Simulation summary

Compound & Space group & System & Theory & Remark & Result \\
\hline
OsAl & No. 221 & substitutional Ca impurity at the Os site (Ca$_{Os}$) & RPBE on r²SCAN geometries & not checked against measurements & Ca impurity formation energy, referenced to bulk Ca and bulk Os 2.31 eV \\
bilayer of GaSe-type Ga2SeTe (Se-Ga-Ga-Te from the bottom) on ZrSe2 in AbC BaaB stacking & - & stacking written from the bottom layer up, anion sites capitalized, lattice mismatch fully accommodated by strain & HSE06 on r²SCAN+rVV10 geometries & not checked against measurements & Γ-point valence band edge referenced to the upper vacuum level -5.322 eV; share of the VBM partial charge density in layer 1 from the bottom 0.00 %; share of the VBM partial charge density in layer 2 from the bottom 100 %; energy of the conduction band bottom at M with the top-side vacuum level set to zero -4.665 eV; projected weight of the lowest-energy conduction band state on layer 1 from the bottom 99 %; projected weight of the lowest-energy conduction band state on layer 2 from the bottom 1 % \\
wet-etch step in which HCl in water breaks the Al-N bond of the AlN cluster model Al(OH)$_2$(H$_2$O)-NH$_2$ & - & reactants plus 3 explicit H2O, preformed etchant complex conc. 1 M, incoming group attaches to the metal first & ωB97M-V/C-PCM//B3LYP-D4 & this method missed its lab check; the change with temperature is unreliable; the metal has fewer neighbors than in many solids, so may react far more easily than its film; the metal may hold too few waters; ωB97M-V's barriers on metals are below measured ones & log10(k$_{Eyring}$/s⁻¹) per bond at 80 °C with 1 mol/L pre-associated etchant 7.1 \\
free-standing (100) slab of antipolar orthorhombic (Pbca) Hf$_{0.5}$Zr$_{0.5}$O$_2$ with 6 cation layers & - & indexed with a = 10.0 Å, b = 5.2 Å, c = 5.1 Å, alternating Hf/Zr layers, coverage of 2 NH$_3$ per 27 Å² surface cell on each side & r²SCAN+rVV10 & not checked against measurements & mean cation–anion bond length in cation layer 1 (numbered from the surface, average of the two faces) 2.147 angstrom; mean cation–anion bond length in cation layer 2 (numbered from the surface, average of the two faces) 2.138 angstrom; mean cation–anion bond length in cation layer 3 (numbered from the surface, average of the two faces) 2.143 angstrom \\
reaction CH$_3$CH$_2$CH$_2$* → CH$_3$CH$_2$CH* + H* on Si-terminated ZrSi$_2$(021) (axes c < a < b) & - & - & RPBE//rev-vdW-DF2 & - & reaction barrier measured from the adsorbed reactant 1.15 eV \\
single Cu adatom on 1 ML pseudomorphic Cu/Pt(111) & - & - & transition-state theory on PBEsol with r²SCAN+rVV10's prefactor & not checked against measurements; the added element's arrangement is assumed; only a scale, as the barrier is under 3 kT & k$_{hop}$ per path along the easiest direction (T = 25 °C) 2.3e+11 s⁻¹; k$_{hop}$ per path along the easiest direction (T = 100 °C) 3.7e+11 s⁻¹; k$_{hop}$ per path along the easiest direction (T = 250 °C) 6.4e+11 s⁻¹; k$_{hop}$ per path along the easiest direction (T = 400 °C) 8.7e+11 s⁻¹ \\
amorphous HfO$_2$ with 6.7 OH/nm² & - & band of the O-H stretch of hydrogen-bonded OH bonded to two Hf (the higher in wavenumber of 2 such; one mode per cell) at the reacting site after the step O-HfCl3* + H2O → O-HfCl2(OH)* + HCl (earlier: HfCl4 binds at O-H and loses Cl as HCl), computational cell 1.2 nm² in area & r²SCAN+rVV10 & such values missed their lab check in r2SCAN+rVV10; one small patch, and a learned potential made the glass; the product may have lower forms; rough for a hydrogen-bonded group & anharmonic frequency (Morse estimate) 3392 1/cm \\
oxygen vacancy near the HfO$_2$/Ge(001) interface & - & 0.4 Å into the amorphous HfO2 from interface 1, the upper (001) face of Ge against HfO2, at a site bonded to 2 Ge + 1 Hf & HISS & one site in one model; a metastable level in HSE06; a nearby site is lower; a lower state of another sort isn't counted; includes a wider rearrangement of the stack; the carrier is trapped on other atoms nearby; a lower structure may be missing; a broken-symmetry spin state; the same calculation in HSE06 missed its lab check & energy of the +2/+1 charge transition level above the valence-band maximum of germanium 0.13 eV \\
ruthenium aluminide (RuAl) & No. 221 & N_i-O_i defect pair, CsCl-type, supercell with 108 lattice sites & RPBE on rescaled r²SCAN geometries & not checked against measurements; the interaction reaches far, so further shells and periodic images may matter & binding energy of the lowest-energy configuration found (positive = attractive) -0.088 eV \\
amorphous multicomponent oxide with In, Ga and Zn cations in a mole ratio of 2:3:1 & - & O atom (bonded to 3 In and 1 Zn at 2.04 to 2.31 Å), melt-quench model no. 4, without defects & r²SCAN with semicore states & such values missed their lab check; a learned potential made the glass & C_Q (e²qQ/h) of ¹⁷O -3.85 MHz \\
reaction Cu(dmap)2(g) + 2 Al(C2H5)3(g) → Cu(s) + 2 Al(C2H5)2(dmap)(g) + 2 C2H4(g) + H2(g) & - & dmap: 1-dimethylamino-2-propoxide & RPBE//rev-vdW-DF2 & this method missed its lab check, putting depositions too far uphill & reaction energy (electronic) -2.61 eV; ΔG$_{rxn}$ (200 °C, each gas at 1 bar) -3.79 eV; ΔG$_{rxn}$ (300 °C, each gas at 1 bar) -3.99 eV; ΔG$_{rxn}$ (400 °C, each gas at 1 bar) -4.19 eV \\
the product complex of the gas-phase protolysis MnCp2 + HCOOH → Mn(HCOO)Cp + CpH & - & sextet & PW6B95-D3(BJ)//ωB97X-D3(BJ) & not checked against measurements; a ground state's spin is unsure & 298 K enthalpy referenced to the isolated reactants -67.7 kJ mol⁻¹ \\
4H-silicon carbide & No. 186 & As–P complex (As$_{Si}$–P$_{Si}$), 4H polytype, charge 0, on the Si site with 4 C at 1.88 to 1.89 Å and the Si site with 4 C at 1.89 to 1.90 Å, atom: C with 1 P at 1.67 Å and 2 Si at 1.83 Å, 1.7 Å from the defect & PBEsol ΔSCF on r²SCAN geometries & such values missed their lab check & ΔE$_B$(C 1s) relative to the same site in the perfect lattice -0.80 eV; C 1s BE shift referenced to the mean over C sites in the pristine host -0.83 eV \\
gas-phase ligand exchange between CrO$_2$Cl$_2$ and SiH$_2$Cl$_2$ to form CrH(O)$_2$Cl and SiHCl$_3$ & - & - & CCSD(T)//ωB97X-D3(BJ) & not checked against measurements; a species has a lower, rearranged form & ΔH$_r$(T = 298 K) -9.3 kJ mol⁻¹ \\
silicon (Si) & - & substitutional S dopant (S$_{Si}$), charge state q = 0 & r²SCAN & rough, as its electronic state depends on the k-points; sensitive to a small gap between the defect's levels & minimum principal value of the onsite force-constant tensor Φ$_{ii}$ of the sulfur atom 4.0 eV/Å²; on-site force constant of S along the intermediate principal axis 4.0 eV/Å²; on-site force constant of S along the stiffest direction 6.5 eV/Å² \\
product complex of the gas-phase ligand exchange Ru(CH2CHCH2)2(cod) + SiH2Cl2 → Ru(CH2CHCH2)(cod)Cl + SiH2ClCH2CHCH2 & - & singlet; cod: 1,5-cyclooctadiene & ωB97X-D3(BJ) & - & Si–C separation for the bond created by the reaction 1.86 angstrom; Mayer bond order of the Si–C bond formed in the reaction 1.07 \\
O-precovered Ru(0001) (0.25 ML, hcp sites, 2×2) & - & surface Ru atom (bonded to O and 9 Ru, and to Zn of the adsorbate; 1.2 Å below the adsorbate-free surface's top heavy atom) beside intact adsorbed ZnMe2, 0.99 nm⁻² coverage & PBEsol ΔSCF on r²SCAN+rVV10 geometries & its lab check passed, but had no case like this; at best metastable, as a reacted form is lower & Ru 3d5/2 binding energy (referenced to the Fermi level, calibrated to one measured line) 279.98 eV; XPS chemical shift of Ru 3d5/2 from the substrate component -0.02 eV \\
β-Si$_3$N$_4$(10$\bar{1}$0) with NH$_2$ and NH coverages of 4.5 and 4.5 nm⁻² & - & etch step (*N)2Si(OH)2 + H2O(g) + H2O(g) → (*N)Si(OH)3 + *NH + H2O(g) (H2O breaking the Si-N back bond, with a second H2O as the proton's relay; once the site has reacted with 1 H2O), simulation box with 1.32 nm² in-plane area & r²SCAN+rVV10 & not checked against measurements & ΔE$_{ads}$ of the co-adsorbed reactant pair (negative if favorable) -1.44 eV; E$_{rxn}$ (non-interacting products minus non-interacting reactants) -0.33 eV; ΔE$_{rxn}$ (separated reactants → separated products, best site found) -0.57 eV; reaction energy ΔE$_r$ (free reactants to adsorbed products, desorption excluded) -0.83 eV \\
adsorbate-free θ-phase TaN(0001) ending in Ta & - & etch step SF6(g) → 3 F (each on 1 Ta) + SF3 (near the surface, with no covalent bond to it), where the SF3 is held as a cation (SF6 breaking its S-F bond), periodic surface cell, 0.89 nm² in area & r²SCAN+rVV10 & the surface is metastable, as it has a lower form & r(F-S) at the TS, bond broken 1.76 angstrom; minimum possible magnitude of the TS imaginary frequency 331 1/cm \\
the aqueous cleavage of the Si-O bond of Si(OSiH3)2(OH)-OH (a cluster model of SiO2) by water & - & 3 further explicit waters, in pure water, associative path & ωB97M-V/SMD//B3LYP-D4 & this method missed its lab check & gas-phase electronic component of the free-energy barrier at 25 °C 20.5 kJ mol⁻¹; continuum solvation contribution to the Gibbs energy of activation at 25 °C -1.6 kJ mol⁻¹; ZPE part of the Gibbs barrier (25 °C) 15.6 kJ mol⁻¹; thermal enthalpy term in the activation free energy at 25 °C -7.2 kJ mol⁻¹; -TΔS term in the Gibbs free energy barrier at 25 °C 62.6 kJ mol⁻¹ \\
(CH$_3$)$_3$CNH$_2$ on the (110) surface of molybdenum precovered with 5.3 iodine atoms per nm² & - & slab area 1.12 × 10⁻¹⁴ cm² per cell & rev-vdW-DF2 & this method missed its lab check on clean surfaces & binding energy to the surface (negative if bound) -0.72 eV; ΔΔE_ads vs. clean surface (positive = weaker binding) 0.62 eV \\
reaction RhCp(CO)2(g) + 25/4 O2(g) → Rh(s) + 5 CO2(g) + 2 CO(g) + 5/2 H2O(g) & - & - & ωB97M-V with measured sublimation enthalpies & this method missed its lab check & heat of reaction at 298 K (ΔH) -27.14 eV \\
Ruddlesden-Popper Sr5Ti4O13 with 1 Pb for Sr in 2 formula units & - & stress-free, space group P1, the ideal Ruddlesden-Popper cell's axes a ≤ b & GGA-PBEsol & the same calculation in r2SCAN+rVV10 missed its lab check; the cell is polar, so this may be a frozen ferroelectric's response & a-axis soft-mode frequency 36 1/cm; frequency of the b-polarised soft phonon 52 1/cm; soft-mode frequency along the c axis 163 1/cm; soft-mode share of the a-axis lattice permittivity 0.27; soft-mode fraction of the ionic dielectric constant along b 0.28; soft-mode fraction of the ionic dielectric constant along c 0.15 \\
freestanding (001)-oriented rutile TiO$_2$ (P42/mnm) film 10 cation layers thick & - & cell: 2×2, cell area: 84 Å², HF uptake: 8 per face per cell & one-shot HSE06 on r²SCAN+rVV10 orbitals and geometries & this method missed its lab check; sensitive to the arrangement of H; the k-mesh can miss a band edge & bulk-referenced IP of the surface with the higher vacuum energy 8.36 eV; ionisation energy from the bulk band edge (face with the lower vacuum level) 8.34 eV \\